Calculations on Si₃H₈* dissociation to SiH₃SiH₂SiH₂* + H* on the Ru/Si termination of CsCl-type RuSi(110), O-precovered at 12.3 nm⁻² (lateral cell area: 0.97 nm²) with rev-vdW-DF2 (remark: this method missed its lab check on clean surfaces' barriers; the surface itself rearranges; an adsorbed state may be short-lived; the layer rearranges into a lower form than its reference; the layer has a lower arrangement that the search missed; counts from the reactant's rearranged layer; the search may have missed a lower arrangement of the layer; may include a further rebuilding of the surface) yield an E_a of the reverse step, with the products adsorbed apart as the reference of 0.65 eV. With optB88-vdW on rev-vdW-DF2 geometries, we obtain for an ordered monolayer of the carboxylic acid C9H18O2 (R-COOH → RCOO* + ½ H2, R = octyl) on clean θ-TaN(0001) (Ta-terminated) (molecular coverage 5.38 nm⁻², 2 per periodic cell) (remark: not checked against measurements; the uncoated surface has a lower, rebuilt form; a carboxylate has bent over, and binds through its carbon too) a reaction energy per molecule relative to the uncoated surface and gas-phase molecules (negative = favorable) of -3.73 eV.